Computed values

compound & system & functional & remark & result \\
\hline
thermal MoSi2 ALD on the Si termination of hexagonal MoSi2(10-11) with MoBr4 in the first half-cycle and Si3H8 in the second & doses: 10 Pa for 2 s then 100 Pa for 10 s, with 5 s purges & a mean-field microkinetic model on r2SCAN+rVV10//rev-vdW-DF2 (worse than guessing on published processes) & this model missed its lab check; growth from the precursor alone may be false; some by-products' volatility is assumed; saturation is unsure, as dense layers rebuild the surface; self-limited growth, off the film's composition & net Mo atom uptake per ALD cycle at 200 °C 1.2 atoms/nm²; net Si atom uptake per ALD cycle at 200 °C 0.72 atoms/nm² \\
thermal ALD of Mo on Mo(321) from MoO2I2, then H2 & doses: 10 Pa for 2 s then 100 Pa for 10 s, with 5 s purges & a mean-field microkinetic model on optB88-vdW//rev-vdW-DF2 (worse than guessing on published processes) & this model missed its lab check; every site acts as a step edge in the model; saturation is unsure, as dense layers rebuild the surface; no growth of Mo, with solid MoO2 favoured; that may be false, as this functional puts deposition too far uphill; not yet steady & net Mo atom uptake per ALD cycle at 200 °C 0.015 atoms/nm² \\